{"formula": "second transition state in the aqueous cleavage of the Ge-O bond of GeH3-OH by acid hydrolysis with H3O⁺", "case": "3 further explicit waters, etchant at 1 mol/L, associative path; at this point: Ge-O breaks and H transfer", "xc": "B3LYP-D4/C-PCM", "Ge-O distance (bond to the leaving group) [Å]": 2.535, "magnitude of the imaginary frequency [cm-1]": 279}
{"formula": "first intermediate in the aqueous cleavage of the Ge-O bond of Ge(GeH3)(OH)2-OGeH3 (a cluster model of germanium's native oxide) by HF", "case": "3 further explicit waters, etchant at 1 mol/L, associative path; at this point: adduct", "xc": "B3LYP-D4/C-PCM", "Ge-O distance (bond to the leaving group) [Å]": 1.812, "Ge-F distance (new bond) [Å]": 1.844, "angle between the new bond and the bond to the leaving group [degrees]": 95}